Relaxed structures from a DFT study of interstitial H near the interface of orthorhombic Hf0.5Zr0.5O2(100) on amorphous Al2O3

They can include metastable forms and reference structures, such as a clean host or a free molecule. Learned potentials proposed many of the starting structures, and made any amorphous part.

A periodic cell (Al54HHf25O181Zr25, charge -1), relaxed in r2SCAN:
286
Lattice="11.3069 0 0 0.0483 11.343 0 0 0 24.4208" pbc="T T T"
O 7.114 3.962 0.038
O 6.198 1.597 0.082
O 1.384 3.41 0.149
O 8.622 6.119 0.148
O 3.618 8.186 0.114
O 7.526 8.699 0.118
O 4.485 10.782 0.097
O 4.696 4.486 0.217
O 10.084 10.082 0.384
O 8.99 2.175 0.501
O 11.128 6.447 0.512
O 1.814 10.987 0.524
Zr 6.426 11.1 0.939
Zr 1.912 1.654 1.13
Zr 8.871 4.251 1.142
Zr 4.143 6.39 1.052
Zr 11.103 8.317 1.229
Hf 1.079 5.066 1.413
Hf 9.879 0.616 1.548
Hf 5.544 3.044 1.453
Hf 7.55 7.21 1.499
Hf 3.255 9.735 1.461
O 3.789 1.821 1.79
O 8.171 10.948 1.962
O 10.659 4.031 2.061
O 1.552 8.596 2.062
O 5.934 6.154 2.218
O 9.445 7.919 2.412
O 0.421 1.133 2.493
O 2.801 5.636 2.524
O 5.096 10.209 2.467
O 7.314 3.406 2.552
O 6.067 1.215 2.693
O 3.87 7.996 2.725
O 1.639 3.391 2.772
O 8.377 5.667 2.779
O 10.578 10.27 2.859
O 0.379 6.404 3.088
O 7.097 8.533 3.1
O 2.651 10.934 3.123
O 9.399 1.758 3.214
O 4.878 3.93 3.211
Zr 4.356 0.64 3.724
Zr 8.805 9.658 3.708
Zr 11.155 2.888 3.781
Zr 2.119 7.43 3.788
Zr 6.595 5.128 3.862
Hf 7.562 1.841 4.072
Hf 3.077 4.083 4.111
Hf 9.886 6.37 4.066
Hf 5.33 8.656 4.087
Hf 0.809 10.896 4.1
O 3.176 2.017 4.617
O 10.006 4.337 4.645
O 0.944 8.857 4.638
O 7.714 11.113 4.616
O 5.434 6.613 4.681
O 0.15 1.276 5.128
O 2.414 5.823 5.125
O 9.219 8.095 5.082
O 4.688 10.392 5.122
O 6.94 3.528 5.178
O 5.805 1.301 5.365
O 1.318 3.548 5.4
O 8.094 5.834 5.353
O 3.555 8.13 5.376
O 10.368 10.368 5.432
O 8.843 2.012 5.821
O 4.348 4.286 5.833
O 11.131 6.56 5.802
O 6.626 8.851 5.792
O 2.088 11.077 5.834
Zr 1.954 1.785 6.415
Zr 8.756 4.085 6.406
Zr 4.227 6.367 6.409
Zr 11.013 8.63 6.408
Zr 6.51 10.903 6.396
Hf 9.983 0.611 6.729
Hf 5.497 2.871 6.747
Hf 0.972 5.141 6.727
Hf 7.775 7.421 6.699
Hf 3.265 9.698 6.748
O 6.09 6.248 7.224
O 3.791 1.698 7.293
O 10.598 3.965 7.283
O 1.544 8.581 7.286
O 8.318 10.814 7.302
O 0.462 1.101 7.735
O 2.744 5.654 7.712
O 9.527 7.948 7.749
O 7.267 3.405 7.75
O 5.057 10.196 7.804
O 8.477 5.663 7.935
O 6.149 1.149 8.035
O 3.908 7.954 7.996
O 10.648 10.2 8.04
O 1.626 3.384 8.059
O 0.39 6.285 8.435
O 7.16 8.492 8.435
O 9.407 1.762 8.475
O 4.897 3.968 8.482
O 2.691 10.8 8.504
Zr 6.637 5.169 8.992
Zr 2.128 7.381 9.02
Zr 4.397 0.575 9.065
Zr 11.119 2.858 9.061
Zr 8.837 9.707 9.102
Hf 9.891 6.394 9.336
Hf 0.827 10.808 9.31
Hf 7.615 1.846 9.416
Hf 3.111 4.002 9.385
Hf 5.389 8.568 9.412
O 5.362 6.528 9.806
O 3.195 1.962 9.944
O 0.928 8.802 9.906
O 10.069 4.363 9.973
O 7.707 11.177 9.96
O 2.439 5.725 10.249
O 0.203 1.185 10.305
O 7.012 3.589 10.326
O 8.073 5.92 10.443
O 9.327 8.111 10.387
O 4.746 10.321 10.522
O 10.299 10.441 10.65
O 5.74 1.348 10.723
O 1.305 3.478 10.738
O 3.512 8.061 10.664
O 6.832 8.918 10.964
O 8.892 1.992 11.153
O 4.367 4.229 11.231
O 11.127 6.599 11.173
O 2.115 10.903 11.199
Zr 1.873 1.541 11.553
Zr 8.591 4.16 11.616
Zr 4.087 6.276 11.659
Zr 11.063 8.759 11.672
Zr 6.519 10.866 11.719
Hf 0.79 5.051 11.91
Hf 7.87 7.421 11.925
Hf 3.404 9.524 12.139
Hf 10.002 0.618 12.21
Hf 5.326 2.723 12.243
O 5.846 6.966 12.295
O 10.417 4.135 12.667
O 8.431 10.692 12.738
O 3.407 1.988 12.779
O 2.34 5.935 12.753
O 1.516 8.552 12.802
O 0.384 1.667 12.944
O 7.12 3.253 12.945
O 7.942 5.614 12.885
O 9.654 8.105 13.072
O 11.129 10.375 13.127
O 6.04 0.878 13.234
O 5.229 9.759 13.187
O 3.806 7.709 13.475
O 9.444 1.967 13.949
O 1.362 3.89 13.935
Al 5.639 7.799 13.919
O 7.423 8.196 13.858
O 2.889 10.476 13.903
Al 10.959 3.009 13.972
O 4.437 3.815 14.13
H 9.54 5.868 14.105
Al 2.121 7.168 14.1
Al 8.703 9.474 14.091
Al 2.899 2.931 14.2
Al 1.217 9.922 14.205
Al 7.945 2.757 14.389
O 0.428 6.444 14.581
Al 7.847 5.842 14.692
O 5.997 6.11 14.799
Al 10.109 7.2 14.767
Al 6.422 0.335 14.856
Al 4.218 9.966 15.03
Al 4.559 5.182 15.211
O 1.665 8.478 15.307
O 7.794 10.539 15.277
O 8.11 4.195 15.399
Al 0.989 4.979 15.442
O 2.823 5.806 15.395
O 10.055 9.008 15.378
O 7.007 1.83 15.505
O 5.282 8.551 15.513
O 2.372 2.097 15.554
O 10.816 3.903 15.626
O 0.774 10.98 15.647
O 5.088 11.334 15.827
O 8.816 6.729 15.987
Al 1.686 0.891 16.508
Al 11.014 9.93 16.569
O 3.237 9.99 16.55
Al 9.356 4.061 16.671
O 4.487 4.867 16.962
Al 6.117 8.181 17.033
Al 2.236 8.667 16.974
Al 8.221 10.328 16.982
Al 7.337 2.015 17.201
O 9.088 2.369 17.248
O 1.198 5.235 17.258
Al 2.963 5.672 17.45
O 9.84 10.922 17.431
O 6.581 6.519 17.543
O 7.824 8.704 17.454
Al 4.358 11.032 17.51
O 0.503 1.415 17.742
O 7.331 0.331 17.777
Al 8.515 6.926 17.778
O 3.112 7.396 17.783
O 0.714 9.158 17.82
O 2.813 0.67 17.873
Al 5.96 4.879 17.939
O 5.311 9.445 17.946
O 6.465 3.232 17.956
Al 10.14 1.244 18.133
O 8.929 5.077 18.056
O 10.332 7.125 18.354
Al 0.252 5.85 18.637
O 5.079 0.331 19.012
Al 1.659 1.097 19.178
O 3.128 5.353 19.294
Al 0.051 8.335 19.329
Al 6.899 0.108 19.484
O 1.24 7.006 19.524
Al 4.982 9.233 19.627
O 10.171 2.076 19.745
O 5.863 4.955 19.706
O 7.977 6.847 19.748
O 1.669 2.845 19.756
O 10.859 4.713 19.788
Al 3.068 7.244 19.762
O 3.207 9.217 19.846
O 4.976 7.5 19.907
Al 9.048 5.13 19.967
O 0.538 11.2 19.989
O 8.722 0.143 20.109
Al 3.047 3.892 20.239
O 9.838 8.922 20.154
O 4.443 2.848 20.329
O 8.131 3.692 20.349
Al 6.303 6.484 20.347
O 6.79 1.635 20.386
Al 0.062 3.166 20.4
O 6.397 10.019 20.366
O 2.773 0.556 20.523
Al 4.454 1.097 20.455
Al 6.275 3.385 20.461
Al 8.584 1.954 20.648
Al 10.245 10.612 20.669
Al 2.052 10.256 20.757
O 0.83 8.95 20.989
Al 8.912 7.714 21.15
O 9.325 6.002 21.568
O 3.044 7.176 21.82
O 2.504 4.299 21.935
O 5.01 0.312 21.979
O 0.197 2.735 22.113
O 6.428 6.274 22.087
O 7.749 8.73 22.05
Al 6.332 10.308 22.112
O 6.209 3.533 22.278
O 8.726 2.056 22.418
O 0.467 6.355 22.446
Al 0.278 8.115 22.418
O 2.785 10.106 22.427
O 10.31 10.582 22.423
Al 2.128 5.905 22.646
O 5.301 8.91 22.574
Al 3.596 8.56 22.806
Al 1.777 2.977 22.901
O 9.872 7.997 22.909
Al 3.645 0.149 23.11
Al 6.595 7.795 23.12
Al 10.06 6 23.29
O 2.726 1.605 23.385
Al 7.262 2.499 23.369
Al 10.175 2.461 23.426
Al 6.052 4.991 23.401
Al 8.855 9.595 23.412
O 7.441 10.885 23.394
O 10.036 4.221 23.767
O 0.823 8.937 23.84
Al 0.258 10.681 23.825
O 11.152 1.1 24.239
O 5.92 6.696 24.338
O 2.418 5.839 24.376

A periodic cell (Al54HHf25O181Zr25, charge +1), relaxed in r2SCAN:
286
Lattice="11.3069 0 0 0.0483 11.343 0 0 0 24.4208" pbc="T T T"
O 7.129 3.957 0.006
O 6.196 1.597 0.057
O 1.393 3.416 0.138
O 8.643 6.103 0.143
O 3.651 8.18 0.117
O 7.58 8.665 0.079
O 4.541 10.768 0.115
O 4.711 4.481 0.194
O 10.095 10.082 0.369
O 8.996 2.16 0.479
O 11.149 6.464 0.489
O 1.856 11.005 0.508
Zr 4.167 6.383 1.048
Zr 6.445 11.12 0.956
Zr 1.921 1.667 1.133
Zr 8.873 4.237 1.138
Zr 11.117 8.319 1.275
Hf 5.548 3.047 1.437
Hf 1.086 5.075 1.397
Hf 9.888 0.614 1.539
Hf 7.568 7.206 1.491
Hf 3.275 9.734 1.468
O 3.802 1.821 1.779
O 8.192 10.936 1.961
O 10.666 4.045 2.053
O 1.577 8.616 2.077
O 5.947 6.154 2.2
O 9.44 7.913 2.414
O 0.424 1.129 2.482
O 7.317 3.406 2.536
O 2.801 5.642 2.512
O 5.108 10.216 2.48
O 6.082 1.215 2.676
O 3.888 7.994 2.722
O 1.644 3.391 2.758
O 8.38 5.662 2.777
O 10.594 10.25 2.843
O 0.376 6.437 3.064
O 7.102 8.534 3.087
O 2.661 10.941 3.118
O 9.402 1.76 3.2
O 4.881 3.935 3.195
Zr 4.365 0.643 3.718
Zr 8.812 9.656 3.705
Zr 11.158 2.89 3.769
Zr 2.134 7.431 3.783
Zr 6.598 5.127 3.853
Hf 7.568 1.842 4.062
Hf 3.079 4.083 4.098
Hf 9.888 6.365 4.062
Hf 5.341 8.658 4.082
Hf 0.817 10.891 4.089
O 3.176 2.019 4.608
O 10.009 4.333 4.643
O 0.952 8.858 4.64
O 7.715 11.116 4.608
O 5.446 6.611 4.677
O 0.15 1.274 5.119
O 2.415 5.819 5.116
O 9.22 8.089 5.081
O 4.69 10.392 5.121
O 6.943 3.528 5.172
O 5.805 1.305 5.35
O 1.312 3.549 5.388
O 8.099 5.829 5.365
O 3.562 8.126 5.368
O 10.361 10.368 5.412
O 8.844 2.016 5.815
O 4.351 4.286 5.823
O 11.134 6.559 5.794
O 6.633 8.85 5.792
O 2.087 11.077 5.828
Zr 1.953 1.784 6.395
Zr 8.751 4.081 6.403
Zr 4.231 6.361 6.397
Zr 11.011 8.628 6.389
Zr 6.508 10.905 6.38
Hf 9.984 0.61 6.71
Hf 5.499 2.872 6.732
Hf 0.967 5.139 6.712
Hf 7.77 7.416 6.699
Hf 3.264 9.694 6.732
O 6.087 6.248 7.234
O 3.791 1.704 7.28
O 10.587 3.974 7.287
O 1.543 8.572 7.279
O 8.321 10.813 7.293
O 0.457 1.103 7.732
O 2.737 5.65 7.704
O 7.265 3.404 7.758
O 9.527 7.944 7.752
O 5.055 10.193 7.795
O 6.152 1.147 8.019
O 1.616 3.38 8.038
O 8.457 5.663 7.976
O 3.906 7.948 7.986
O 10.654 10.196 8.014
O 0.376 6.28 8.439
O 7.165 8.499 8.444
O 9.401 1.758 8.475
O 4.897 3.969 8.477
O 2.688 10.798 8.491
Zr 4.39 0.58 9.034
Zr 11.111 2.858 9.042
Zr 6.622 5.158 9.004
Zr 2.122 7.381 8.995
Zr 8.844 9.712 9.064
Hf 9.883 6.391 9.335
Hf 0.824 10.818 9.283
Hf 7.603 1.854 9.403
Hf 3.096 4.005 9.351
Hf 5.383 8.578 9.387
O 5.361 6.533 9.812
O 3.186 1.962 9.923
O 0.922 8.805 9.896
O 10.066 4.364 9.989
O 7.706 11.173 9.954
O 2.43 5.724 10.236
O 0.179 1.183 10.31
O 6.999 3.582 10.355
O 9.293 8.111 10.402
O 8.054 5.887 10.531
O 4.733 10.33 10.506
O 3.514 8.062 10.647
O 10.294 10.436 10.615
O 5.73 1.348 10.7
O 1.301 3.47 10.711
O 6.774 8.897 10.996
O 8.878 2.021 11.161
O 4.349 4.23 11.209
O 11.112 6.606 11.173
O 2.095 10.907 11.179
Zr 1.877 1.55 11.526
Zr 8.622 4.165 11.641
Zr 4.092 6.272 11.624
Zr 11.052 8.756 11.625
Zr 6.517 10.871 11.686
Hf 0.788 5.048 11.871
Hf 7.868 7.424 11.938
Hf 3.391 9.545 12.086
Hf 10.01 0.619 12.152
Hf 5.334 2.745 12.193
O 5.901 6.834 12.326
O 10.449 4.119 12.659
O 2.334 5.918 12.731
O 8.436 10.693 12.69
O 3.423 1.975 12.753
O 1.499 8.541 12.765
O 0.386 1.638 12.937
O 7.086 3.411 12.972
O 8.326 5.719 13.084
O 9.655 8.095 13.111
O 11.096 10.355 13.105
O 6.113 0.934 13.201
O 5.193 9.808 13.188
O 3.804 7.71 13.407
O 7.366 8.276 13.809
O 9.418 1.97 13.915
Al 10.958 2.977 13.949
O 1.356 3.872 13.929
Al 5.611 7.816 13.867
O 2.857 10.467 13.87
Al 2.096 7.172 14.017
O 4.402 3.815 14.115
Al 8.656 9.517 14.053
Al 1.196 9.924 14.148
Al 2.888 2.904 14.175
Al 7.901 2.718 14.352
O 0.284 6.382 14.475
Al 7.642 5.711 14.7
Al 10.125 7.336 14.7
Al 6.387 0.339 14.825
O 5.908 6.094 14.78
Al 4.199 9.975 14.974
Al 4.459 5.18 15.18
O 1.585 8.438 15.249
O 7.765 10.557 15.249
O 8.066 4.133 15.415
Al 0.948 4.975 15.4
O 2.751 5.843 15.358
O 10.013 9.037 15.4
O 6.977 1.817 15.499
O 5.224 8.53 15.471
O 2.373 2.106 15.558
O 10.79 3.878 15.605
O 0.77 11.002 15.593
O 8.844 6.601 15.693
O 5.053 11.333 15.796
Al 1.674 0.895 16.486
O 3.206 9.971 16.505
Al 10.983 10.026 16.518
Al 9.345 4 16.654
O 4.428 4.877 16.94
Al 2.216 8.636 16.887
Al 8.171 10.3 16.944
Al 6.066 8.156 16.971
Al 7.297 1.993 17.192
O 1.171 5.268 17.225
O 9.049 2.342 17.291
O 7.817 8.62 17.304
Al 2.924 5.688 17.432
O 6.581 6.464 17.415
O 9.78 10.915 17.414
Al 4.333 11.009 17.477
Al 8.432 6.84 17.584
H 10.767 7.828 17.583
O 7.262 0.293 17.748
O 0.459 1.341 17.736
O 0.647 9.107 17.72
O 3.095 7.408 17.758
O 2.792 0.645 17.855
O 6.405 3.202 17.945
Al 5.912 4.848 17.903
O 10.308 7.05 17.939
O 5.323 9.439 17.9
O 8.899 5.08 17.985
Al 10.092 1.209 18.169
Al 0.284 5.913 18.617
O 5.014 0.252 19.046
Al 1.632 1.066 19.144
O 3.042 5.385 19.29
Al 6.867 0.11 19.463
O 1.182 7.158 19.469
Al 0.372 8.742 19.518
Al 5.003 9.271 19.594
O 1.652 2.844 19.695
O 10.847 4.764 19.716
O 5.856 4.978 19.666
O 8.027 6.838 19.679
O 10.22 2.057 19.774
Al 3.093 7.259 19.763
O 5.005 7.52 19.843
O 3.212 9.233 19.831
Al 9.017 5.141 19.936
O 0.539 10.927 19.852
O 8.74 0.157 20.014
O 9.984 8.876 20.109
Al 3.03 3.888 20.209
O 6.795 1.635 20.343
O 4.431 2.846 20.276
O 8.13 3.687 20.284
Al 6.334 6.503 20.318
Al 0.071 3.219 20.384
Al 6.265 3.388 20.422
O 6.436 10.011 20.351
O 2.701 0.59 20.54
Al 4.414 1.1 20.461
Al 8.587 1.969 20.626
Al 10.188 10.611 20.663
Al 2.164 10.273 20.863
Al 8.991 7.698 21.133
O 0.998 8.958 21.187
O 9.342 5.978 21.543
O 3.095 7.161 21.795
O 2.519 4.283 21.905
O 5.018 0.318 21.96
O 6.47 6.269 22.046
O 7.811 8.72 22.002
O 0.214 2.753 22.088
Al 6.349 10.31 22.104
O 6.217 3.531 22.238
O 8.731 2.057 22.388
O 0.506 6.318 22.429
O 10.322 10.589 22.397
Al 0.332 8.067 22.513
O 5.356 8.89 22.549
O 2.899 10.114 22.475
Al 2.174 5.886 22.634
Al 3.664 8.538 22.818
Al 1.79 2.977 22.897
O 9.911 7.979 22.877
Al 6.656 7.777 23.093
Al 3.707 0.175 23.168
Al 7.266 2.498 23.349
Al 10.072 5.977 23.288
O 2.762 1.621 23.375
Al 10.184 2.455 23.41
Al 6.066 4.99 23.378
Al 8.873 9.584 23.409
O 7.46 10.874 23.38
O 10.049 4.208 23.757
Al 0.276 10.68 23.838
O 0.846 8.943 23.9
O 11.17 1.1 24.218
O 5.939 6.685 24.301
O 2.444 5.838 24.36

A periodic cell (Al54HHf25O181Zr25, charge -1), relaxed in r2SCAN:
286
Lattice="11.3069 0 0 0.0483 11.343 0 0 0 24.4208" pbc="T T T"
O 7.11 3.957 0.004
O 6.189 1.598 0.062
O 1.374 3.404 0.143
O 8.615 6.119 0.141
O 3.614 8.185 0.105
O 7.518 8.697 0.107
O 4.48 10.783 0.08
O 4.691 4.484 0.206
O 10.08 10.076 0.375
O 9.003 2.178 0.504
O 11.124 6.444 0.501
O 1.808 10.983 0.515
Zr 6.424 11.102 0.922
Zr 4.139 6.391 1.044
Zr 1.912 1.649 1.121
Zr 8.864 4.25 1.13
Zr 11.104 8.311 1.219
Hf 5.543 3.047 1.443
Hf 1.075 5.068 1.405
Hf 9.88 0.616 1.539
Hf 7.549 7.214 1.492
Hf 3.254 9.739 1.451
O 3.788 1.827 1.78
O 8.168 10.954 1.949
O 1.553 8.6 2.05
O 10.652 4.043 2.054
O 5.933 6.16 2.209
O 9.443 7.925 2.404
O 0.421 1.14 2.484
O 7.313 3.414 2.535
O 2.799 5.642 2.513
O 5.096 10.218 2.455
O 6.068 1.224 2.685
O 3.872 8.004 2.719
O 1.636 3.401 2.768
O 8.374 5.674 2.779
O 10.575 10.279 2.858
O 0.378 6.417 3.077
O 7.098 8.541 3.092
O 2.651 10.945 3.112
O 9.401 1.764 3.208
O 4.879 3.939 3.199
Zr 4.357 0.65 3.716
Zr 8.804 9.666 3.701
Zr 11.153 2.899 3.773
Zr 2.121 7.441 3.781
Zr 6.594 5.138 3.858
Hf 7.566 1.85 4.063
Hf 3.078 4.095 4.103
Hf 9.886 6.382 4.061
Hf 5.332 8.669 4.08
Hf 0.81 10.909 4.094
O 3.182 2.03 4.611
O 10.014 4.35 4.642
O 0.95 8.873 4.63
O 7.72 11.126 4.61
O 5.445 6.629 4.674
O 0.156 1.292 5.125
O 2.42 5.836 5.112
O 9.224 8.11 5.08
O 4.696 10.406 5.114
O 6.949 3.539 5.167
O 5.812 1.315 5.364
O 1.324 3.562 5.4
O 8.105 5.846 5.362
O 3.563 8.144 5.368
O 10.378 10.386 5.434
O 8.852 2.029 5.817
O 4.361 4.304 5.818
O 11.138 6.579 5.793
O 6.635 8.866 5.789
O 2.096 11.095 5.826
Zr 1.96 1.801 6.411
Zr 8.762 4.097 6.406
Zr 4.24 6.383 6.404
Zr 11.022 8.647 6.404
Zr 6.52 10.919 6.393
Hf 9.997 0.633 6.73
Hf 5.503 2.892 6.74
Hf 0.977 5.162 6.718
Hf 7.782 7.437 6.703
Hf 3.275 9.716 6.741
O 6.102 6.268 7.221
O 3.796 1.727 7.289
O 10.6 3.992 7.283
O 1.555 8.597 7.274
O 8.331 10.841 7.302
O 0.474 1.126 7.74
O 7.273 3.422 7.742
O 2.745 5.678 7.691
O 9.542 7.964 7.756
O 5.066 10.221 7.797
O 6.156 1.171 8.039
O 8.472 5.687 7.968
O 3.924 7.974 7.987
O 10.666 10.222 8.038
O 1.625 3.413 8.064
O 0.392 6.304 8.433
O 7.186 8.531 8.433
O 9.418 1.784 8.481
O 4.905 3.999 8.471
O 2.7 10.821 8.496
Zr 6.653 5.174 9.003
Zr 2.14 7.409 9.011
Zr 4.397 0.609 9.064
Zr 11.126 2.897 9.071
Zr 8.864 9.727 9.09
Hf 0.841 10.845 9.318
Hf 7.625 1.864 9.415
Hf 3.111 4.034 9.378
Hf 9.906 6.4 9.35
Hf 5.411 8.609 9.398
O 5.409 6.566 9.789
O 3.192 1.995 9.939
O 0.948 8.835 9.905
O 10.034 4.368 9.964
O 7.725 11.187 9.963
O 2.5 5.775 10.219
O 0.194 1.226 10.313
O 7.055 3.604 10.321
O 9.328 8.128 10.411
O 8.077 5.917 10.535
O 4.769 10.36 10.505
O 3.566 8.099 10.642
O 10.32 10.456 10.646
O 5.747 1.375 10.726
O 1.311 3.544 10.778
O 6.821 8.914 10.992
O 11.15 6.614 11.139
O 8.88 2.004 11.182
O 4.419 4.24 11.19
O 2.126 10.966 11.182
Zr 1.857 1.616 11.555
Zr 4.165 6.294 11.599
Zr 8.623 4.175 11.655
Zr 11.066 8.76 11.669
Zr 6.547 10.88 11.714
Hf 0.796 5.133 12.03
Hf 7.927 7.44 11.972
Hf 3.407 9.578 12.091
Hf 10.003 0.623 12.207
Hf 5.308 2.745 12.242
O 5.946 6.869 12.317
O 10.445 4.094 12.643
O 2.521 5.844 12.729
O 1.562 8.552 12.71
O 8.464 10.669 12.731
O 3.412 2.002 12.778
O 0.375 1.644 12.972
O 7.083 3.397 12.958
O 8.309 5.71 13.085
O 11.138 10.358 13.121
O 6.125 0.927 13.229
O 9.711 8.082 13.162
O 5.224 9.824 13.178
O 3.838 7.756 13.407
O 7.394 8.263 13.827
O 9.41 1.993 13.944
Al 5.639 7.823 13.871
O 2.875 10.461 13.888
Al 10.959 3.01 13.98
O 1.351 3.869 13.999
O 0.381 6.31 13.977
Al 2.145 7.161 13.952
O 4.401 3.828 14.142
Al 8.719 9.461 14.109
Al 2.879 2.925 14.223
Al 1.213 9.928 14.187
Al 7.883 2.742 14.369
Al 7.656 5.786 14.725
O 5.896 6.115 14.761
Al 6.407 0.318 14.853
Al 10.358 7.28 14.88
Al 4.217 9.949 14.987
Al 4.429 5.225 15.178
O 1.539 8.399 15.213
O 7.798 10.548 15.27
O 8.01 4.171 15.413
Al 0.859 5.159 15.443
O 2.716 5.898 15.358
O 10.038 9.051 15.432
O 6.973 1.815 15.51
O 2.456 2 15.545
O 5.288 8.543 15.475
O 10.734 3.983 15.568
O 0.778 10.963 15.644
O 8.862 6.636 15.72
O 5.068 11.302 15.816
H 11.251 6.612 16.157
Al 1.684 0.871 16.503
O 3.219 9.889 16.494
Al 9.309 4.052 16.629
Al 11.015 9.96 16.598
O 4.445 4.892 16.927
Al 2.181 8.582 16.894
Al 6.122 8.158 16.982
Al 8.231 10.313 16.963
Al 7.313 1.994 17.199
O 9.065 2.368 17.232
O 1.24 5.062 17.306
O 6.627 6.475 17.411
O 7.854 8.648 17.352
Al 2.93 5.622 17.509
O 9.832 10.934 17.454
Al 4.324 10.958 17.484
O 0.498 1.425 17.722
Al 8.543 6.892 17.653
O 7.324 0.303 17.769
O 3.066 7.358 17.767
O 0.703 9.121 17.797
O 2.771 0.564 17.873
O 6.424 3.21 17.945
Al 5.942 4.866 17.884
O 5.32 9.402 17.919
O 8.903 5.085 17.989
Al 10.135 1.264 18.116
O 10.286 7.1 18.364
Al 0.228 5.815 18.58
O 5.054 0.279 18.99
Al 1.64 1.076 19.174
O 3.137 5.345 19.33
Al 11.338 8.304 19.314
Al 6.885 0.088 19.474
O 1.211 6.968 19.493
Al 4.975 9.217 19.605
O 10.154 2.058 19.736
O 10.817 4.695 19.747
O 5.854 4.958 19.65
O 7.943 6.833 19.723
O 1.651 2.827 19.755
Al 3.045 7.236 19.756
O 3.202 9.2 19.833
Al 9.019 5.145 19.933
O 4.964 7.483 19.871
O 0.523 11.183 19.974
O 8.693 0.132 20.126
O 9.824 8.918 20.136
Al 3.028 3.872 20.245
O 4.426 2.83 20.293
O 8.113 3.688 20.305
Al 6.284 6.471 20.335
O 6.392 9.995 20.348
Al 4.443 1.076 20.427
O 6.766 1.629 20.352
Al 0.038 3.164 20.384
Al 6.253 3.382 20.407
O 2.759 0.544 20.516
Al 8.561 1.948 20.633
Al 2.042 10.238 20.74
Al 10.227 10.605 20.655
O 0.825 8.922 20.965
Al 8.887 7.707 21.116
O 9.308 6 21.545
O 3.03 7.168 21.808
O 2.489 4.284 21.935
O 5.004 0.299 21.956
O 7.739 8.72 22.039
O 0.173 2.734 22.099
O 6.405 6.267 22.072
Al 6.327 10.293 22.096
O 6.18 3.539 22.236
O 8.699 2.064 22.405
O 0.455 6.346 22.433
Al 0.265 8.107 22.403
O 2.774 10.097 22.412
O 10.306 10.568 22.409
Al 2.116 5.896 22.637
O 5.29 8.899 22.559
Al 3.585 8.553 22.796
Al 1.753 2.965 22.894
O 9.862 7.987 22.898
Al 3.637 0.142 23.088
Al 6.586 7.788 23.108
Al 7.22 2.506 23.326
Al 10.045 5.999 23.271
O 2.714 1.597 23.37
Al 10.155 2.459 23.417
Al 6.035 4.989 23.382
Al 8.851 9.585 23.401
O 7.433 10.877 23.378
O 10.024 4.222 23.752
O 0.817 8.929 23.824
Al 0.252 10.674 23.813
O 11.144 1.093 24.219
O 5.915 6.691 24.326
O 2.413 5.838 24.366
